DFT-PBE predicts that WNiAl3 [I4mm] (at 2.5 GPa) has a volume per atom of 14.0 Å³ per atom.

DFT-PBE gives TiNbAlC [P-3m1] (uniaxial [1-100] strain of -1.2%) (remark: doubtful: the k-mesh, or the interpolation on it, may be too coarse) a density of states within about 0.2 eV of the Fermi energy of 0.308 states/eV per atom.

HSE06@PBE gives 2H-SiC [P63mc] (-0.75% uniaxial strain along [11-20]) a calculated band gap of 3.13 eV. As measured, unstrained SiC (2H, P63mc) has a band gap of 3.3 eV (298 K, indirect, approximate).

DFT-PBEsol gives Na3Cu2F5 [I4/mmm] (remark: doubtful: the gap is so narrow that the bands may be inverted) an electron effective mass of 0.86 m₀.